Computed values

rev-vdW-DF2 predicts that a bilayer of α-In2Se3 (fourfold side up) on α-In2Se3 (fourfold side down) midway between AbBcA BaCcB and AbBcA CbAaC stacking (under +4% biaxial strain, stacking listed bottom to top, anions in uppercase) (remark: not checked against measurements; rough, as the gap is nearly or fully closed; sensitive to the choice of valence shells) has an E_tot − E_tot(AbBcA BaCcB stacking) of 31.05 meV per unit cell and a vdW gap d_vdW (atomic plane to atomic plane) of 2.949 angstrom.